DFT results

formula & case & theory & remark & result \\
\hline
one additional Cl atom incorporated in an amorphous Ta50N32O18 matrix & in one cell, at the highest saddle of the easiest endless path, with nearby atoms Ta 2.32, Ta 2.43, N 2.53, N 2.54, Ta 2.68, Ta 2.78 Å away, without zero-point energy & PBEsol on rescaled r2SCAN geometries & not checked against measurements; for H in metallic glasses such barriers are mostly above the measured ones; a learned potential made the glass & activation energy of permeation (per atom, from Cl2 gas) 2.50 eV \\
one additional H atom incorporated in an amorphous TaC matrix & one supercell, rate-limiting saddle of the lowest-barrier percolating path, C at 1.44 Å and Ta at 1.86 and 1.88 Å nearby, without ZPE & r2SCAN meta-GGA & not checked against measurements; for H in metallic glasses such barriers are mostly above the measured ones; a learned potential made the glass & activation energy of permeation (per atom, from H2 gas) 1.31 eV \\
an extra N atom in amorphous Ru37Ta37N26 & mean over cells, without zero-point energy & r2SCAN meta-GGA & not checked against measurements; exchange with the host's own atoms wasn't searched, and may be easier; for H in metallic glasses such barriers are mostly above the measured ones; a learned potential made the glass & activation energy of permeation (per atom, from N2 gas) 0.92 eV; activation energy of diffusion 2.19 eV \\
an extra Cl atom in amorphous Ru37Ta37N26 & in one cell, at the highest saddle of the easiest endless path, with nearby atoms Ru 2.23, Ru 2.26, Ta 2.37, Ta 2.40, Ru 2.48, Ta 2.90 Å away, without zero-point energy & r2SCAN meta-GGA & not checked against measurements; an unconverged hop may be higher; for H in metallic glasses such barriers are mostly above the measured ones; a learned potential made the glass & activation energy of permeation (per atom, from Cl2 gas) 4.01 eV \\
one additional B atom incorporated in an amorphous Ti42Si8N50 matrix & in one cell, at the highest saddle of the easiest endless path, with nearby atoms N 1.50, N 1.55, Ti 2.24, Ti 2.44, Ti 2.44, Ti 2.46, Ti 2.83 Å away, without zero-point energy & RPBE on rescaled r2SCAN geometries & not checked against measurements; an unconverged hop may be higher; for H in metallic glasses such barriers are mostly above the measured ones; a learned potential made the glass & activation energy of permeation (per atom, from α-rhombohedral B) 1.81 eV; activation energy of diffusion 2.89 eV \\